Computed values

Crystal, Space group, System, Functional, Result
KNaPb2Br6, R3, -, PET-OMat-S+D3(BJ) (machine-learned potential), heat of formation -1.46 eV/atom
triclinic tantalum vanadium oxide (TaVO5), P-1, -, HSE06 hybrid DFT, calculated minimum vertical band gap 3.243 eV
cubic cesium lithium thallium chloride (Cs2LiTlCl6), Fm-3m, biaxially strained by +1% in the (001) plane, AM05, calculated VBM–CBM gap 1.59 eV
orthorhombic barium strontium oxide (BaSrO4), Cmmm, -, DFT-LDA, hole effective mass (harmonic mean over directions) 2.394 mₑ